DFT results

According to PBEsol ΔSCF on r2SCAN+rVV10 geometries, a surface Ir atom (bonded to 9 Ir, and to C of the adsorbate; 0.2 Å above the adsorbate-free surface's top heavy atom; one of 2 alike) beside the adsorbed product of the step W(CO)5* → W(CO)4* + CO* (earlier: W(CO)6 dissociates at its bond to CO) on clean Ir(111) surface (surface coverage 0.98 nm⁻²) (remark: its lab check passed, but had no case like this; the product may have lower forms) has a core-level Ir 4f7/2 binding energy (from the Fermi level, calibrated to one measured line) of 61.03 eV and a core-level Ir 4f7/2 binding-energy shift (relative to the substrate's own line) of 0.22 eV.